We ran DFT (r2SCAN) on Ca3NiSn4 (#59) and found that its mean Bader basin volume (Ca) is 15.7 Å³, its mean Bader basin volume (Ni) is 19.8 Å³ and its mean Bader basin volume (Sn) is 35.6 Å³. We ran DFT (r2SCAN) on Pd12InBi3 (P4/mmm) and found that its mean interband ε2 from 800 to 2500 nm is 37. When Rh4Si5 (P21/m) is calculated with DFT (r2SCAN), the elastic constant (C11) is 314 GPa, the elastic constant (C12) is 155 GPa, the elastic constant (C13) is 118 GPa, the elastic constant (C22) is 285 GPa, the elastic constant (C23) is 125 GPa and the elastic constant (C33) is 385 GPa. We ran DFT (r2SCAN) on BaRh2P4 (#139) and found that its permittivity at 633 nm (ε1) is 2.1 and its permittivity at 633 nm (ε2) is 12. When K4Ru2OCl10 (#139) is calculated with hybrid DFT (HSE06), the calculated band gap is 1.6 eV. We ran r²SCAN + spin-orbit coupling on Lu2W3O12 (#60) and found that its valence spin splitting is 0.00 meV, its valence spin splitting coefficient α is 0.00 eV Å, its conduction spin splitting is 0.00 meV and its conduction spin splitting coefficient α is 0.00 eV Å. We ran r²SCAN+U on AgNi2RuO6 (R3) and found that its bulk modulus is 171 GPa. We ran DFT (r2SCAN) on La3ZnO6 (#36) and found that its magnetisation is 0.073 T and its spin polarisation at Fermi level is -96 %. When LaCu3Ga2 (#65) is calculated with DFT (r2SCAN), the bulk modulus is 103 GPa. When Sr2Pt4As2P (#119) is calculated with DFT (r2SCAN), the colour CIELAB (L*) is 71, the colour CIELAB (a*) is 7, the colour CIELAB (b*) is 2 and the colour CIELAB (C*) is 8. We ran r²SCAN+rVV10 on RbTlGeS3 (#12) and found that its mean Bader charge (Rb) is 0.84 e, its mean Bader charge (Tl) is 0.61 e, its mean Bader charge (Ge) is 1.40 e and its mean Bader charge (S) is -0.95 e. We ran DFT (r2SCAN) on Sr2Pt3AgSi4 (P-4m2) and found that its volume is 19 Å³/atom. When Au2TeSe (#8) is calculated with r²SCAN+rVV10, the elastic constant (C46) is 5.4 GPa. We ran DFT (r2SCAN) on SmZn5 (#191) and found that its colour CIELAB (L*) is 79, its colour CIELAB (a*) is 0.00, its colour CIELAB (b*) is -1 and its colour CIELAB (C*) is 1. When Y3ThRu4 (#166) is calculated with DFT (r2SCAN), the plasma frequency is 4.37 eV, the rms Fermi velocity is 5.72 ×10⁵ m/s, the resistivity times mean free path is 15.4 ×10⁻¹⁶ Ω m², the lowest plasma frequency is 4.34 eV, the highest plasma frequency is 4.38 eV and the resistivity times mean free path along best axis is 14.8 ×10⁻¹⁶ Ω m². When Cu3TaSe3S (#160) is calculated with DFT (r2SCAN), the bulk modulus is 39 GPa. When La2Pd5Si (#107) is calculated with DFT (r2SCAN), the field gradient Vzz (La) is 12.0 ×10²¹ V/m², the field gradient's asymmetry (La) is 0.25, the quadrupole coupling size (La) is 59.8 MHz, the highest NQR line (La) is 12.7 MHz, the field gradient Vzz (Si) is 2.86 ×10²¹ V/m² and the field gradient's asymmetry (Si) is 0.00. When AgAlSeS (#9) is calculated with hybrid DFT (HSE06), the calculated band gap is 2.7 eV. When CrRhAsO6 (#163) is calculated with r²SCAN+U, the plasma frequency is 1.51 eV, the rms Fermi velocity is 1.50 ×10⁵ m/s, the resistivity times mean free path is 33.2 ×10⁻¹⁶ Ω m², the lowest plasma frequency is 1.28 eV, the highest plasma frequency is 1.62 eV and the resistivity times mean free path along best axis is 29.4 ×10⁻¹⁶ Ω m². When Rb3Bi3UTe8 (#166) is calculated with r²SCAN+rVV10 shifted to the HSE06 gap, the calculated onset above band gap is 0.73 eV, the onset of direct absorption at 10 per μm is 3.20 eV, the direct absorption at 589 nm is 0.32 per μm and the efficiency of an ideal solar cell 0.5 μm thick by direct absorption is 8.5 %. We ran DFT (r2SCAN) on Sc3AuN (#15) and found that its states at the Fermi level per eV per atom of its element (Sc 3d) is 0.96, its states at the Fermi level per eV per atom of its element (Au 5d) is 0.074 and its states at the Fermi level per eV per atom of its element (N 2p) is 0.041. When Ca4IrGa12 (Im-3m) is calculated with DFT (r2SCAN), the unscreened plasma energy of free electrons is 4.39 eV, the lowest plasmon is 13.77 eV, the plasmonic quality −ε1/ε2 at 633 nm is 0.56, the sunlight absorbed by an opaque piece is 29 %, the daylight through a 10 nm film is 22 % and the mean interband ε2 from 800 to 2500 nm is 58. We ran r²SCAN+rVV10 on C12H10CuN2O6 (#9) and found that its electron mass (at 9° from c) is 14 m_e, its electron mass (at 9° from the normal to the bc plane) is 22 m_e and its electron mass (along b) is 39 m_e. We ran DFT (r2SCAN) on Lu2Sc3S6 (#12) and found that its volume is 20 Å³/atom. We ran DFT (r2SCAN) on Ba2Pt5Ge4 (#64) and found that its electrons per atom (filled shells, Ge 4p) is 3.0 and its band centre from the Fermi level (filled shells, Ge 4p) is -3.91 eV. We ran DFT (r2SCAN) on DyAu2Al2 (#129) and found that its mean Bader basin volume (Dy) is 17.7 Å³, its mean Bader basin volume (Au) is 31.4 Å³ and its mean Bader basin volume (Al) is 8.1 Å³. We ran DFT (r2SCAN) on TaIr3Al2 (P4/mmm) and found that its bulk modulus is 270 GPa. When SrCd2O3 (#71) is calculated with r²SCAN shifted to the HSE06 gap, the refractive index at 589 nm (along a) is 2.24, the refractive index at 589 nm (along b) is 2.21 and the refractive index at 589 nm (along c) is 2.22. When La2CoNi3As4 (P-4m2) is calculated with DFT (r2SCAN), the formation energy is -0.9 eV/atom. We ran DFT (r2SCAN) on Zr4Co2AsP (#6) and found that its field gradient Vzz (As) is 1.25 ×10²¹ V/m², its field gradient's asymmetry (As) is 0.60, its quadrupole coupling size (As) is 9.43 MHz, its highest NQR line (As) is 4.99 MHz, its field gradient Vzz (P) is 0.40 ×10²¹ V/m² and its field gradient's asymmetry (P) is 0.51. We ran r²SCAN+rVV10 on CrTa2Se2S4 (#160) and found that its volume is 20 Å³/atom. We ran DFT (r2SCAN) on SmOF (#62) and found that its nearest neighbours (Sm–O) is 2.30 Å and its nearest neighbours (Sm–F) is 2.39 Å.